Computed values

cubic MgAl₂O₄ (magnesium aluminum oxide) [Fd3̄m], spinel-type structure, shear on the (111) plane in the [11̄0] direction, remaining stresses relaxed to zero by DFT (r2SCAN) (remark: past the first instability in r2SCAN) => Al-O bond length (most elongated bond of this type) under a shear strain of 28% 2.104 Å, Al-O bond length (most elongated bond of this type) under a shear strain of 31.5% 2.152 Å, Al-O bond length (most elongated bond of this type) under a shear strain of 35% 2.214 Å, Al-O bond length (most elongated bond of this type) under a shear strain of 38.5% 2.296 Å, Al-O bond length (most elongated bond of this type) under a shear strain of 42% 2.406 Å, Al-O bond length (most elongated bond of this type) under a shear strain of 43.8% 2.465 Å